hexagonal ZrIrAs (P-6m2, #187) by PET-MAD-S 1.6 (machine-learned potential) -> E$_f$ -0.87 eV atom⁻¹
tetragonal BaIrGe (P4/nmm, #129) by LDA (remark: doubtful: it includes the strain energy of another functional's geometry) -> E$_f$ -0.55 eV atom⁻¹
tetragonal ScTi$_2$Ru$_3$ (P4/mmm, #123) by r2SCAN -> E$_f$ -0.79 eV atom⁻¹
hexagonal Hf$_4$C$_2$AsS (P-6m2, #187) by HSE06 (remark: doubtful: it includes the strain energy of another functional's geometry) -> E$_f$ -1.29 eV atom⁻¹
Rb2SrSe2O8 (R-3m) by MACE-MPA-0 (machine-learned potential) -> E$_f$ -1.68 eV atom⁻¹
Ba2PoMnO6 (Fm-3m) by r2SCAN (remark: not the ground state) -> E$_f$ -2.26 eV atom⁻¹
monoclinic ordered MoReS$_{2.5}$Te$_{1.5}$ (Pm, #6) by rVV10 -> E$_f$ -0.41 eV atom⁻¹
rhombohedral CrSb$_3$S$_8$ (R-3m, #166) by rVV10 -> E$_f$ -0.38 eV atom⁻¹
tetragonal Nb$_2$Si (I4/mcm, #140) by PBEsol -> E$_f$ -0.63 eV atom⁻¹
tetragonal ordered K$_{0.25}$Rb$_{0.75}$Cl$_2$F (I4/mmm, #139) by HSE06 -> E$_f$ -1.40 eV atom⁻¹
monoclinic ordered Sc$_2$PSe$_{0.5}$S$_{0.5}$ (C2/c, #15) by SG4 (remark: doubtful: it includes the strain energy of another functional's geometry) -> E$_f$ -1.72 eV atom⁻¹
orthorhombic NbCuSn (Pnma, #62) by r2SCAN -> E$_f$ -0.05 eV atom⁻¹
MgYNi2Si2 (P-3m1) by vdW-DF-cx (remark: doubtful: it includes the strain energy of another functional's geometry) -> E$_f$ -0.66 eV atom⁻¹
monoclinic PdRh$_4$Pt$_3$Ag$_4$ (Cm, #8) by BEEF-vdW -> E$_f$ 0.09 eV atom⁻¹
orthorhombic Zr$_3$Te$_2$Se (Cmcm, #63) by r2SCAN -> E$_f$ -1.09 eV atom⁻¹
GaAl3AsPSb2 (Cm) by WC (remark: doubtful: it includes the strain energy of another functional's geometry) -> E$_f$ -0.27 eV atom⁻¹